Simulation summary

According to r2SCAN meta-GGA, polar orthorhombic (Pca21) ZrO2 with Ce on 3.12% of the cation sites (stress-free, one quasi-random Zr31CeO64 cell, single domain, axis 1 the long one and 3 along the polarization as counted from fluorite) (remark: not checked against measurements) has a piezoelectric constant e33 of -1.54 C/m², a piezoelectric constant e31 of -1.93 C/m², a piezoelectric constant e32 of -1.91 C/m², a piezoelectric constant e15 of -0.29 C/m² and a piezoelectric constant e24 of 0.73 C/m². According to DFT (PBEsol), germanium-doped wurtzite AlN (12.5% of the cation sites) with 4.17% compensating cation vacancies (0 GPa, Al40Ge6N48 quasirandom supercell, single configuration, one polar domain) (remark: not checked against measurements) has a piezoelectric constant e33 of 1.54 C/m², a piezoelectric constant e31 of -0.58 C/m², a piezoelectric constant e15 of -0.35 C/m² and a piezoelectric constant e31,f of a clamped film of -1.04 C/m². According to DFT-LDA, wurtzite GaN containing 16.7 at.% lanthanum relative to total cations ((0001) thin film under +3% biaxial strain, one quasirandom Ga40La8N48 supercell, monodomain state) (remark: not checked against measurements) has a piezoelectric constant e33 of 1.39 C/m², a piezoelectric constant e31 of -0.35 C/m², a piezoelectric constant e15 of -0.30 C/m² and a piezoelectric constant e31,f of a clamped film of -0.84 C/m². According to r2SCAN+rVV10, polar orthorhombic (Pca21) ZrO2 with Y on 12.5% of the cation sites and Mo on 6.25% of the cation sites (stress-free, one Zr26Y4Mo2O64 SQS, monodomain, 1 = long axis, 3 = polarization direction with fluorite as the nonpolar reference) (remark: not checked against measurements) has a piezoelectric constant e33 of -1.98 C/m², a piezoelectric constant e31 of -2.19 C/m², a piezoelectric constant e32 of -2.06 C/m², a piezoelectric constant e15 of -0.30 C/m² and a piezoelectric constant e24 of 0.72 C/m². According to DFT-LDA, Zn-Zr co-doped wurtzite GaN with 8.33% Zn and 8.33% Zr on the cation sites (0 GPa, Ga40Zn4Zr4N48 quasirandom supercell, single configuration, one polar domain) (remark: not checked against measurements) has a piezoelectric constant e33 of 1.27 C/m², a piezoelectric constant e31 of -0.55 C/m², a piezoelectric constant e15 of -0.32 C/m² and a piezoelectric constant e31,f of a clamped film of -0.97 C/m². According to DFT-LDA, B4-type ZnO with 50% of its cation sites occupied by Mg, columnar dopant ordering along the c axis (Zn24Mg24O48 supercell, zero stress, monodomain) (remark: not checked against measurements) has a piezoelectric constant e33 of 1.52 C/m², a piezoelectric constant e31 of -0.67 C/m², a piezoelectric constant e15 of -0.48 C/m² and a piezoelectric constant e31,f of a clamped film of -1.55 C/m². According to DFT-LDA, wurtzite AlN with Lu on 50% of the cation sites (stress-free, one quasi-random Al24Lu24N48 cell, single domain) (remark: not checked against measurements) has a piezoelectric constant e33 of 2.98 C/m², a piezoelectric constant e31 of -0.82 C/m², a piezoelectric constant e15 of -0.19 C/m² and a piezoelectric constant e31,f of a clamped film of -3.35 C/m². At the DFT-LDA level, polar o-HfO2 with 6.25% of the cations replaced by La and 1.56% of the O sites left vacant as compensation (stress-free, one Hf30La2O63 SQS, monodomain, 1 = long axis, 3 = polarization direction with fluorite as the nonpolar reference) (remark: not checked against measurements) shows a piezoelectric constant e33 of -1.54 C/m², a piezoelectric constant e31 of -1.27 C/m², a piezoelectric constant e32 of -1.41 C/m², a piezoelectric constant e15 of -0.19 C/m² and a piezoelectric constant e24 of 0.65 C/m². According to r2SCAN+rVV10, wurtzite Ga0.75Sc0.25N containing 2.08 at.% yttrium relative to total cations (0 GPa, Ga35Sc12YN48 quasirandom supercell, single configuration, one polar domain) (remark: not checked against measurements) has a piezoelectric constant e33 of 1.60 C/m², a piezoelectric constant e31 of -0.53 C/m², a piezoelectric constant e15 of -0.29 C/m² and a piezoelectric constant e31,f of a clamped film of -1.28 C/m². According to HSE06 hybrid DFT, polar orthorhombic (Pca21) ZrO2 with La on 6.25% of the cation sites, Ge on 3.12% of the cation sites and compensating vacancies on 1.56% of the O sites (stress-free, one quasi-random Zr29La2GeO63 cell, single domain, axis 1 the long one and 3 along the polarization as counted from fluorite) (remark: not checked against measurements; the polar phase is strongly distorted) has a piezoelectric constant e33 of -1.06 C/m², a piezoelectric constant e31 of -1.42 C/m², a piezoelectric constant e32 of -1.48 C/m², a piezoelectric constant e15 of 0.31 C/m² and a piezoelectric constant e24 of 0.50 C/m². According to r2SCAN meta-GGA, polar orthorhombic (Pca21) Hf0.5Zr0.5O2 with C on 12.5% of the cation sites (stress-free, one Hf14Zr14C4O64 SQS, monodomain, 1 = long axis, 3 = polarization direction with fluorite as the nonpolar reference) (remark: not checked against measurements; functionals disagree widely) has a piezoelectric constant e33 of -0.38 C/m². At the r2SCAN meta-GGA level, Ca-Zr co-doped wurtzite AlN with 8.33% Ca and 8.33% Zr on the cation sites ((0001) thin film under +1% biaxial strain, one quasirandom Al40Ca4Zr4N48 supercell, monodomain state) (remark: not checked against measurements) shows a piezoelectric constant e33 of 1.92 C/m², a piezoelectric constant e31 of -0.57 C/m², a piezoelectric constant e15 of -0.27 C/m² and a piezoelectric constant e31,f of a clamped film of -1.38 C/m².